Computed values

BaBeF4 (space group Pnma), electrons by HSE06+SOC => Seebeck coefficient at 900 K (doping 1e+18 per cm³) -554 μV/K, Seebeck coefficient at 900 K (doping 1e+19 per cm³) -357 μV/K, Seebeck coefficient at 900 K (doping 1e+20 per cm³) -172 μV/K
R-MnO$_2$ by r²SCAN+U and HSE06 => highest polar longitudinal frequency 823 cm-1
rhombohedral Ag$_3$Mn$_3$TiS$_8$ (space group R$\bar{3}$m, No. 166) by DFT (r2SCAN) => mean on site force constant (Ag) 36 N/m, mean on site force constant (Mn) 113 N/m, mean on site force constant (Ti) 78 N/m, mean on site force constant (S) 89 N/m
monoclinic CaHfSi$_2$O$_7$ (space group C2, No. 5) by DFT (r2SCAN) => formation energy -3.37 eV/atom
monoclinic RbC$_2$O$_2$ (space group C2/m, No. 12) by DFT (r2SCAN) => vibrational free energy (50 K) 102 meV/atom, vibrational free energy (100 K) 99 meV/atom, vibrational free energy (200 K) 84 meV/atom, vibrational free energy (298 K) 64 meV/atom, vibrational free energy (600 K) -31 meV/atom, vibrational free energy (1000 K) -204 meV/atom
orthorhombic Rb$_2$Pt(CN)$_4$ (space group Imma, No. 74) by DFT (r2SCAN) => static dielectric constant 5.0
tetragonal Sr$_5$Te$_4$Se (space group I4/mmm, No. 139), valence-band holes by r²SCAN+SOC => highest power factor over relaxation time (300 K) 4.2 ×10¹⁰ W/(m K² s), highest power factor over relaxation time (600 K) 10 ×10¹⁰ W/(m K² s), highest power factor over relaxation time (900 K) 18 ×10¹⁰ W/(m K² s)
hexagonal CdBr$_2$ (space group P6$_3$mc, No. 186) by r²SCAN+rVV10 and r²SCAN => largest shear thickness coupling k2 0.1 %, largest clamped film e31f 0.02 C/m², largest harvesting figure 0.01 GPa
rhombohedral Zn$_3$Al$_2$Se$_6$ (space group R3, No. 146), valence-band holes by HSE06+SOC => Seebeck coefficient at 600 K (doping 1e+18 per cm³) 644 μV/K, Seebeck coefficient at 600 K (doping 1e+19 per cm³) 446 μV/K, Seebeck coefficient at 600 K (doping 1e+20 per cm³) 254 μV/K, Seebeck coefficient at 600 K (doping 1e+21 per cm³) 98 μV/K
Y4O4Se3 (space group Amm2) by DFT (r2SCAN) => largest longitudinal e 1.00 C/m², size of hydrostatic d 0.3 pC/N, largest longitudinal g 179 mV m/N, largest thickness coupling k2 3.0 %, largest shear thickness coupling k2 36.6 %, largest clamped film e31f 2.72 C/m²
rhombohedral Y$_2$AgBiO$_6$ (space group R3, No. 146) by DFT (r2SCAN) => electronic permittivity 4.79, ionic permittivity 9.28, refractive index 2.19, birefringence 0.057, reflectance below the gap 0.139, electronic polarisability 19.7 Å³ per formula unit
rhombohedral YAsO$_3$ (space group R3m, No. 160) by DFT (r2SCAN) => elastic constant (C11) 153 GPa, elastic constant (C12) 101 GPa, elastic constant (C13) 53.2 GPa, elastic constant (C33) 62.9 GPa, elastic constant (C44) 20.0 GPa, elastic constant (C14) 8.1 GPa